DFT results

SrPt4Zn8 (space group I4/mmm); r2SCAN; bulk modulus: 121 GPa